Computed values

Formula; Method; Remark; Activation barrier from the adsorbed reactant [eV]
formation of cyclo[C(CHCH2)CHCHCHCHCH]* and H* from cyclo[C(CHCH3)CHCHCHCHCH]* on the Ru(10-11) facet; r²SCAN+rVV10//rev-vdW-DF2; the same calculation in rev-vdW-DF2 missed its lab check; 0.34
Mo–Cl bond cleavage in adsorbed MoCl on Mo(110), leaving Mo* and Cl*; rev-vdW-DF2; this method missed its lab check; 0.09
H-transfer step from adsorbed CHCHCHCHC(C)O to the Ir(211) surface, CHCHCHCHC(C)O* → CCHCHCHC(C)O* + H*; RPBE//rev-vdW-DF2; -; 0.95
H-transfer step from adsorbed CHCHC(O)CHCC to the Rh(211) surface, CHCHC(O)CHCC* → CCHC(O)CHCC* + H*; rev-vdW-DF2; this method missed its lab check; 0.54